Calculated properties

DFT-r2SCAN predicts that triclinic ordered Si2.25Ge0.75N4 (P1, No. 1) (under biaxial strain of -1% in the (100) plane) has a static dielectric constant of 8.0.
DFT-r2SCAN predicts that rhombohedral ordered Mg0.2Zn0.8S (R3m, No. 160) ((0001) in-plane biaxial strain of +3%, no out-of-plane cell relaxation) has a static dielectric constant of 8.9.
DFT-PBEsol gives trigonal ordered In0.5Al0.5N (P3m1, No. 156) (remark: doubtful) a static dielectric constant of 10.9.
DFT-PBEsol gives cubic ordered Mg0.75Cd0.25O (Pm-3m, No. 221) (pressurized to 4.5 GPa) a static dielectric constant of 16.1.
DFT-PBE predicts that cubic ordered Mg0.75Zn0.25O (Pm-3m, No. 221) ((001) in-plane biaxial strain of +1.6%, no out-of-plane cell relaxation) has a static dielectric constant of 16.1.
DFT-PBEsol gives YSc2InN4 (I-4m2) (-1% uniaxial strain along [001]) (remark: doubtful) a static dielectric constant of 75.8.
DFT-PBE predicts that rhombohedral ordered Mg0.5Cd0.5SnO3 (R3, No. 146) (pressurized to 16 GPa) has a static dielectric constant of 10.4.
DFT-PBE gives hexagonal Mg4PCl5 (P-62m, No. 189) a static dielectric constant of 9.6.
DFT-PBE predicts that cubic caesium hexafluorosilicate (Fm-3m, No. 225) has a static dielectric constant of 6.0.
Experimentally, unstrained BaTiO3 (trigonal perovskite, R3m) has a static permittivity of 500 (173 to 203 K, approximate, below 100 MHz). DFT-PBEsol gives rhombohedral barium titanium oxide (R3m, No. 160) (under biaxial strain of +1.5% in the (0001) plane) a static dielectric constant of 41.8.
DFT-PBEsol predicts that CaCl2-type calcium bromide has a static dielectric constant of 7.5.
As measured, SnO2 (P42/mnm) has a static permittivity of 9 (ceramic). DFT-PBEsol predicts that trigonal stannic oxide (P3121, No. 152) has a static dielectric constant of 8.5.
PBE+D3(BJ) predicts that orthorhombic barium iodide (Pnma, No. 62) has a static dielectric constant of 11.3.
DFT-PBEsol predicts that Y2InN3 (Immm) has a static dielectric constant of 45.7.
Experimentally, Al2O3 (α, R-3c) at ambient pressure has a static permittivity of 10 (ceramic). DFT-PBEsol gives alpha-aluminium oxide (R-3c, No. 167) (pressurized to 10 GPa) a static dielectric constant of 9.4.
DFT-PBEsol gives Si2GeN4 (P1) a static dielectric constant of 8.7.